Calculated properties

## Mg3Zn3S2Te4 (space group No. 8), neutral antisite tellurium on the zinc sublattice (site 2 of 3), 36-atom cell, from the pure elements
r²SCAN+rVV10+SOC results
remark: doubtful: it includes the strain energy of another functional's geometry
E_f: 2.81 eV